DFT results

Cu (Fm-3m), W-Cl pair (W on Cu's site and Cl on Cu's site), 108-site supercell, 4.55 Å apart, on lattice sites 4.37 Å apart, sharing 2 host neighbours
functional: RPBE on rescaled r2SCAN geometries
remark: the same calculation in r2SCAN missed its lab check on indium's pairs in Cu and Ag
binding energy (positive if they attract): 0.106 eV

one Hf atom on a free-standing trigonal-prismatic (1H) MoSe2 monolayer lacking one Se atom in the upper face and the Se atom directly beneath it
functional: rev-vdW-DF2 on r2SCAN+rVV10 geometries
remark: the same calculation in r2SCAN+rVV10 missed its lab check
binding energy (at its deepest site, against the free atom, positive if bound): 6.03 eV
energy relative to the free atom (at the transition state for passing through): -3.82 eV
energy relative to an adatom on the pristine sheet (at its deepest site): -3.93 eV
energy relative to an adatom on the pristine sheet (at the transition state for passing through): -1.71 eV

one In atom on free-standing monolayer h-BN with a four-atom hole (one N and its three neighbours)
functional: r2SCAN+rVV10
remark: this method missed its lab check
binding energy (at its deepest site, against the free atom, positive if bound): 6.32 eV
energy relative to bulk In (at its deepest site): -3.67 eV
energy relative to an adatom on the pristine sheet (at its deepest site): -6.00 eV

one Pd atom on free-standing pristine hexagonal bilayer SiO2
functional: RPBE on r2SCAN+rVV10 geometries
remark: the same calculation in r2SCAN+rVV10 missed its lab check
binding energy (at its deepest site, against the free atom, positive if bound): -0.15 eV

single Sr atom on unsupported 1H-phase MoS2 monolayer with a pore left by removing one Mo and its full shell of six S
functional: RPBE on r2SCAN+rVV10 geometries
remark: the same calculation in r2SCAN+rVV10 missed its lab check; the empty opening is metastable
binding energy (at its deepest site, against the free atom, positive if bound): 4.61 eV
energy relative to the free atom (at the transition state for passing through): -3.30 eV
energy relative to an adatom on the pristine sheet (at its deepest site): -4.07 eV
energy relative to an adatom on the pristine sheet (at the transition state for passing through): -2.76 eV

one Cr atom on free-standing monolayer 1T-PtS2 with two S vacancies, one in each face and as close as they can be
functional: rev-vdW-DF2 on r2SCAN+rVV10 geometries
remark: the same calculation in r2SCAN+rVV10 missed its lab check; the empty opening is metastable; a lower state that displaces an atom of the sheet isn't counted
binding energy (at its deepest site, against the free atom, positive if bound): 3.87 eV
energy relative to an adatom on the pristine sheet (at its deepest site): -1.99 eV

one Ag atom on a free-standing trigonal-prismatic (1H) MoSe2 monolayer missing one Se atom from its upper face
functional: rev-vdW-DF2 on r2SCAN+rVV10 geometries
remark: the same calculation in r2SCAN+rVV10 missed its lab check
binding energy (at its deepest site, against the free atom, positive if bound): 2.36 eV
energy relative to the free atom (at the transition state for passing through): 2.42 eV
energy relative to an adatom on the pristine sheet (at its deepest site): -1.66 eV
energy relative to an adatom on the pristine sheet (at the transition state for passing through): 3.12 eV

one V atom on free-standing monolayer h-BN with a four-atom hole (one N and its three neighbours)
functional: rev-vdW-DF2 on r2SCAN+rVV10 geometries
remark: the same calculation in r2SCAN+rVV10 missed its lab check
binding energy (at its deepest site, against the free atom, positive if bound): 9.34 eV
energy relative to an adatom on the pristine sheet (at its deepest site): -8.57 eV